Calculated properties

With PET-OMat-S (machine-learned potential), we obtain for ZnCdSn2Sb4 [I-4] a lowest optical phonon at the zone centre (negative if imaginary) of 36.61 cm⁻¹.
Calculations on Y<sub>2</sub>NS [R3m] with PET-OMat-S (machine-learned potential) yield a lowest optical phonon at the zone centre (negative if imaginary) of 139.3 cm⁻¹.
With DFT-r2SCAN, we obtain for BaAsO<sub>3</sub> [Fm-3m] (remark: doubtful: two programs disagree under PBEsol) a lowest optical phonon at the zone centre (negative if imaginary) of -254.1 cm⁻¹.
With DFT-PBEsol, we obtain for NbSn2 [I4/mcm] a lowest optical phonon at the zone centre (negative if imaginary) of 92.45 cm⁻¹.
With DFT-r2SCAN, we obtain for strontium calcium oxide (SrCa<sub>2</sub>O<sub>3</sub>) [P-3m1] (under 6 GPa) a lowest optical phonon at the zone centre (negative if imaginary) of 133.1 cm⁻¹, a mean lattice thermal conductivity at 300 K of 14.99 W/(m K), a lattice thermal conductivity across the c axis at 300 K of 16.28 W/(m K), a lattice thermal conductivity along the c axis at 300 K of 12.42 W/(m K) and a mean lattice thermal conductivity at 300 K with a single isotope of each element of 15.25 W/(m K).
Calculations on calcium titanium nitride (CaTi<sub>2</sub>N<sub>3</sub>) [Immm] with MACE-MPA-0 (machine-learned potential) yield a lowest optical phonon at the zone centre (negative if imaginary) of 123.0 cm⁻¹.
With DFT-PBEsol, we obtain for B19 MoRh [Pmma] (+1.5% shear, axes [100] and [001]) a lowest optical phonon at the zone centre (negative if imaginary) of 90.81 cm⁻¹.
With PET-MAD-S 1.6 (machine-learned potential), we obtain for C11b Ti<sub>2</sub>Pd a lowest optical phonon at the zone centre (negative if imaginary) of 164.2 cm⁻¹.